[r2SCAN+U shifted to the HSE06 gap] Fr3Co2F7 in I4/mmm: long-wavelength limit of the optical refractive index n_∞ = 1.63, optical dielectric constant = 2.66, index of refraction at 589 nm = 1.64, Δn(λ → ∞) = 0.003, birefringence at 589 nm = 0.003, V_d = 70